Computed values

* ordered inverse spinel SnZn$_{2}$O$_{4}$ (P4$_{1}$22), oxygen-site bromine (Br$_{\mathrm{O}}$), on the 8d site with 3 Zn + 1 Sn neighbours at a mean 2.04 Å: r²SCAN distance from the Br atom to its nearest neighbour, Zn (charge +1) 2.48 Å, displacement of the Br atom from the lattice site (charge +1) 0.41 Å